Simulation summary

| Crystal | Case | Method | Minimum Zn-Si internuclear distance [Å] | Minimum Zn-Co internuclear distance [Å] | Solute-induced expansion normal to the boundary (relative to the clean boundary) [Å] |
|---|---|---|---|---|---|
| Zn on the Co site at the Σ11 (113)[1-10] symmetric tilt grain boundary of fluorite-structured CoSi₂ | 1.07 solute atoms per nm² | r²SCAN | 2.46 | 2.57 | 0.07 |